Simulation summary

r2SCAN+rVV10 predicts that the (11-20) surface of ZnTiN2 (P3m1) has a surface formation energy of 1.72 J/m².